Simulation summary

| Formula | System | Functional | Remark | ΔG of reaction at 25 °C, 1 bar per gas [eV] | ΔG of reaction at 400 °C, 1 bar per gas [eV] | ΔG of reaction at 900 °C, 1 bar per gas [eV] |
|---|---|---|---|---|---|---|
| amorphous La2Hf2O7 | reaction Hf-O + H2O → Hf-OH + H-O of one molecule with one Hf-O bond, at one 2.27 Å bond picked as typical, with the attacked Hf bonded to 6 O, and the leaving O to 2 Hf and 2 La at angles of 90°, 97° and 171° to the bond | r2SCAN+rVV10 | this method missed its lab check on reaction energies; a learned potential made the glass; other bonds change too; the search is unsure in glasses with a metal; the molecule falls apart with no barrier; the energy may include a settling of the glass | 0.04 | 0.70 | 1.55 |
| GeS<sub>2</sub> glass | reaction S-S + H2O → S-OH + H-S of one molecule with one S-S bond, one selected 2.06 Å bond with a low TS, the attacked S bonded to 1 S and 1 Ge, the leaving S bonded to 1 S and 1 Ge at 100° to the bond | r2SCAN+rVV10 | this method missed its lab check on reaction energies; a learned potential made the glass | 1.28 | 1.81 | 2.47 |
| a-C:H with 36 at.% H (modeled as C<sub>96</sub>H<sub>54</sub>) | reaction C=C + HBr → C(Br)-CH of one molecule with one C=C bond, at one 1.34 Å bond picked for a low transition state, with the attacked C bonded to 3 C, and the double bond's other C to 1 H and 2 C at angles of 119° and 126° to the bond | r2SCAN+rVV10 | this method missed its lab check on reaction energies; the glass is a bond-switching model | 0.00 | 0.62 | 1.43 |
| HfAl<sub>2</sub>O<sub>5</sub> glass | reaction Al-O + H2 → Al-H + H-O of one molecule with one Al-O bond, one scissile bond of 1.66 Å selected for a low-lying transition state, with 4 O around the target Al and 2 Al around the leaving O, whose other bond is at 139° to it | r2SCAN+rVV10 | this method missed its lab check on reaction energies; a learned potential made the glass; other bonds change too; the search is unsure in glasses with a metal; the attacked bond doesn't fully break | 1.57 | 2.10 | 2.82 |